Computed values

HSE12s run on RaNaAgSiS4 (C2) (remark: doubtful: it includes the strain energy of another functional's geometry) finished: enthalpy of mixing ΔH_mix from the I222 end members RaAg2SiS4 and RaNa2SiS4 = -5.788 meV/atom